- Si₂H₆Se (space group No. 96): r2SCAN+rVV10 shifted to the HSE06 gap long-wavelength index of refraction 1.85, ε_inf 3.41, real refractive index (589 nm) 1.89, optical birefringence (λ → ∞) 0.059, Δn at 589 nm 0.067, Abbe number 26
- YMnCl6 (space group C2): r2SCAN+U+rVV10 shifted to the HSE06 gap long-wavelength index of refraction 1.94, ε_inf 3.74, real refractive index (589 nm) 1.99, optical birefringence (λ → ∞) 0.125, Δn at 589 nm 0.311, direct absorption onset at α = 1 μm⁻¹ 1.61 eV
- CsRbCoBr₄ (space group No. 11): r2SCAN+U+rVV10 shifted to the HSE06 gap long-wavelength index of refraction 1.72, ε_inf 2.97, real refractive index (589 nm) 1.75, optical birefringence (λ → ∞) 0.010, Δn at 589 nm 0.011, Abbe number 32
- Na3NpO4(OH)2·2H2O (space group P21/c): r2SCAN shifted to the HSE06 gap long-wavelength index of refraction 1.71, ε_inf 2.91, real refractive index (589 nm) 1.74, optical birefringence (λ → ∞) 0.168, Δn at 589 nm 0.182, Abbe number 30
- RbScPuBr₆ (space group No. 163): r2SCAN+rVV10 shifted to the HSE06 gap long-wavelength index of refraction 2.22, ε_inf 4.95, real refractive index (589 nm) 1.80, optical birefringence (λ → ∞) 0.967, Δn at 589 nm 0.386, direct absorption onset at α = 1 μm⁻¹ 0.84 eV
- Ba₂BiAt (space group No. 166): r2SCAN+rVV10 shifted to the HSE06 gap long-wavelength index of refraction 2.63, ε_inf 6.92, real refractive index (589 nm) 3.09, optical birefringence (λ → ∞) 0.036, Δn at 589 nm 0.006, direct absorption onset at α = 1 μm⁻¹ 1.55 eV
- Tl₃Ca₂UTe₆ (space group No. 12): r2SCAN+rVV10 shifted to the HSE06 gap long-wavelength index of refraction 3.20, ε_inf 10.2, real refractive index (589 nm) 3.01, optical birefringence (λ → ∞) 0.196, Δn at 589 nm 0.533, direct absorption onset at α = 1 μm⁻¹ 1.00 eV
- trirutile LiFe₂F₆ (space group No. 136): r2SCAN+U shifted to the HSE06 gap long-wavelength index of refraction 2.29, ε_inf 5.26, real refractive index (589 nm) 1.33, optical birefringence (λ → ∞) 1.769, Δn at 589 nm 0.947, direct absorption onset at α = 1 μm⁻¹ 0.90 eV
- SbPoBr (space group No. 156): r2SCAN+rVV10 shifted to the HSE06 gap long-wavelength index of refraction 3.74, ε_inf 14.0, real refractive index (589 nm) 4.79, optical birefringence (λ → ∞) 0.273, Δn at 589 nm 0.883, direct absorption onset at α = 1 μm⁻¹ 1.12 eV
- CsGdHgSe3 (space group Cmcm): r2SCAN+rVV10 shifted to the HSE06 gap long-wavelength index of refraction 2.44, ε_inf 5.96, real refractive index (589 nm) 2.66, optical birefringence (λ → ∞) 0.201, Δn at 589 nm 0.282, direct absorption onset at α = 1 μm⁻¹ 2.45 eV
- In₂SiTe (space group No. 122): r2SCAN+rVV10 shifted to the HSE06 gap long-wavelength index of refraction 3.36, ε_inf 11.3, real refractive index (589 nm) 4.45, optical birefringence (λ → ∞) 0.010, Δn at 589 nm 0.098, direct absorption onset at α = 1 μm⁻¹ 1.19 eV
- MgMnF₅ (space group No. 2): r2SCAN+U shifted to the HSE06 gap long-wavelength index of refraction 1.47, ε_inf 2.16, real refractive index (589 nm) 1.48, optical birefringence (λ → ∞) 0.091, Δn at 589 nm 0.097, Abbe number 53
- AlAsS3 (space group C2/m): r2SCAN+rVV10 shifted to the HSE06 gap long-wavelength index of refraction 2.53, ε_inf 6.42, real refractive index (589 nm) 2.80, optical birefringence (λ → ∞) 0.148, Δn at 589 nm 0.285, direct absorption onset at α = 1 μm⁻¹ 2.05 eV
- W3MoSe4S4 (space group P-6m2): r2SCAN+rVV10 shifted to the HSE06 gap long-wavelength index of refraction 3.47, ε_inf 12.1, real refractive index (589 nm) 4.25, optical birefringence (λ → ∞) 0.726, Δn at 589 nm 1.403, direct absorption onset at α = 1 μm⁻¹ 1.83 eV
- Tl2TiBr2F4 (space group I4/mmm): r2SCAN shifted to the HSE06 gap long-wavelength index of refraction 1.95, ε_inf 3.79, real refractive index (589 nm) 2.01, optical birefringence (λ → ∞) 0.006, Δn at 589 nm 0.010, Abbe number 19
- Ba2B4Se13 (space group P21/c): r2SCAN shifted to the HSE06 gap long-wavelength index of refraction 2.46, ε_inf 6.06, real refractive index (589 nm) 2.67, optical birefringence (λ → ∞) 0.347, Δn at 589 nm 0.501, direct absorption onset at α = 1 μm⁻¹ 2.48 eV
- Li5UO5 (space group C2/m): r2SCAN+U shifted to the HSE06 gap long-wavelength index of refraction 1.82, ε_inf 3.30, real refractive index (589 nm) 1.85, optical birefringence (λ → ∞) 0.031, Δn at 589 nm 0.032, Abbe number 36
- ZnInF5 (space group C2/c): r2SCAN shifted to the HSE06 gap long-wavelength index of refraction 1.48, ε_inf 2.19, real refractive index (589 nm) 1.49, optical birefringence (λ → ∞) 0.019, Δn at 589 nm 0.021, Abbe number 74
- Rb₂PbSeS (space group No. 11): r2SCAN+rVV10 shifted to the HSE06 gap long-wavelength index of refraction 2.26, ε_inf 5.10, real refractive index (589 nm) 2.65, optical birefringence (λ → ∞) 0.242, Δn at 589 nm 0.494, direct absorption onset at α = 1 μm⁻¹ 2.02 eV
- NaLaSe₄ (space group No. 125): r2SCAN+rVV10 shifted to the HSE06 gap long-wavelength index of refraction 2.67, ε_inf 7.10, real refractive index (589 nm) 2.97, optical birefringence (λ → ∞) 0.533, Δn at 589 nm 0.737, direct absorption onset at α = 1 μm⁻¹ 2.31 eV
- grossite CaAl₄O₇: r2SCAN shifted to the HSE06 gap long-wavelength index of refraction 1.61, ε_inf 2.58, real refractive index (589 nm) 1.62, optical birefringence (λ → ∞) 0.018, Δn at 589 nm 0.019, Abbe number 65; vs experiment: refractive index = 1.64 (single crystal, approximate, 0.4% Nd), size of the birefringence = 0.035 (monoclinic, single crystal, at 589 nm)
- BaSr₂Al₂P₄ (space group No. 12): r2SCAN+rVV10 shifted to the HSE06 gap long-wavelength index of refraction 2.76, ε_inf 7.63, real refractive index (589 nm) 3.07, optical birefringence (λ → ∞) 0.122, Δn at 589 nm 0.217, direct absorption onset at α = 1 μm⁻¹ 1.31 eV
- C₁₅H₁₂N₂OS (space group No. 2): r2SCAN+rVV10 shifted to the HSE06 gap long-wavelength index of refraction 1.88, ε_inf 3.55, real refractive index (589 nm) 1.96, optical birefringence (λ → ∞) 0.328, Δn at 589 nm 0.387, Abbe number 16
- Li₂MnSiO₄(CO₃) (space group No. 11): r2SCAN+U shifted to the HSE06 gap long-wavelength index of refraction 1.85, ε_inf 3.42, real refractive index (589 nm) 1.92, optical birefringence (λ → ∞) 0.146, Δn at 589 nm 0.184, Abbe number 17